Computed values

CaCuSi2 (P63/mmc)
functional: MACE-MPA-0 (machine-learned potential)
remark: without LO-TO splitting
ω_max(Γ): 287 cm-1

B11 TiAu
functional: GGA-PBEsol
remark: without LO-TO splitting
ω_max(Γ): 290 cm-1